compound; symmetry; system; functional; remark; result
p(2×2) asymmetric-dimer reconstruction of clean Si(100); -; "surface Si atom (bonded to 3 Si, and to N of the adsorbate; 0.5 Å below the adsorbate-free surface's top heavy atom) beside intact adsorbed MeNH2, adsorbate coverage of 0.85 per nm²"; r²SCAN on r²SCAN+rVV10 geometries; -; "Bader effective charge of silicon in the ground state 0.29 e; Bader charge of Si with the core hole (hole charge included) -0.57 e"
SiO2 (amorphous, dried, strained and exposed Si, free OH: 1.4/nm²); -; "Si atom (in C4H12NSi; bonded to 2 H and N, and to O of the surface) of reacted SiH2(NEt2)2 (split into C4H12NSi (on O) and C4H10N (on Si)), adsorbate coverage of 0.69 per nm²"; r²SCAN on r²SCAN+rVV10 geometries; "one small patch, and a learned potential made the glass; the surface is metastable, as it has a lower form; other products may be lower"; "Bader effective charge of silicon in the ground state 2.90 e; Bader charge of Si with the core hole (hole charge included) 2.50 e; Bader electrons gained by the adsorbate upon core-hole creation (overestimates the charge transfer) 0.23"
clean NiSi(010) (Pnma setting, b the shortest axis); -; "surface Si atom (bonded to 4 Ni and Si, and to F of the adsorbate; 0.2 Å above the adsorbate-free surface's top heavy atom) beside reacted SiF2 (split into FSi (on Ni and Si) and F (on Si)), adsorbate coverage of 0.89 per nm²"; r²SCAN on r²SCAN+rVV10 geometries; "the thin slab distorts; the surface is metastable, as it has a lower form; other products may be lower"; "Bader effective charge of silicon in the ground state 1.15 e; Bader charge of Si with the core hole (hole charge included) 0.47 e"
β-Si3N4; P63/m; Rh on Si's site, charge +1, atom: Si with 4 N at 1.71 to 1.75 Å, 2.9 Å from the defect; r²SCAN; -; "ground-state partial charge on silicon from Bader analysis 3.08 e; defect-induced change in the Bader charge on silicon 0.00 e"
4H-SiC; -; oxygen substituting for carbon (O_C), polytype 4H, defect charge 0, C position with 4-fold Si coordination at 1.89 Å; r²SCAN; -; "Si Bader charge (mean of 2 atoms, 1.7 Å from defect centre) 2.84 e; Si Bader charge (mean of 2 atoms, 2.4 Å from defect centre) 2.07 e; C Bader charge (mean of 4 atoms, 2.7 Å from defect centre) -2.75 e; Bader effective charge of an individual C atom at a distance of 3.0 Å from the defect center -2.66 e; Si Bader charge (mean of 2 atoms, 3.0 Å from defect centre) 2.74 e; C Bader charge (mean of 3 atoms, 3.1 Å from defect centre) -2.69 e"
amorphous Si2N2O with 1.7 NH2, 3.4 OH and 3.4 NH per nm²; -; "surface Si atom (bonded to 4 N; 3.4 Å below the surface's top heavy atom)"; r²SCAN on r²SCAN+rVV10 geometries; "one small patch, and a learned potential made the glass; the surface is metastable, as it has a lower form"; "Bader effective charge of silicon in the ground state 3.07 e; Bader charge of Si with the core hole (hole charge included) 2.95 e"